First-principles data

Task: estimate the HSEsol result for CdRh₂ (Fd3̄m, #227).
Answer: calculated energy gap 0.0 eV